compound  symmetry  system  theory  result
orthorhombic Co₂NiSi₆  Immm  -  r²SCAN  DOS within ~0.4 eV of EF 0.220 states/eV per atom
tetragonal BiSi₂NbO₈  I-4m2  -  PBEsol  heat of formation -2.34 eV per atom
Heusler Ru₂FeSi (110) surface  -  8.3 Å thin film  PBEsol  DOS within ~0.2 eV of EF 0.878 states/eV per atom; degree of spin polarisation around EF 10.85 %; largest atomic spin magnetic moment 2.955 μB
SrHg  -  (110) thin film, film thickness ~8 Å  PBE  DOS within ~0.2 eV of EF 0.919 states/eV per atom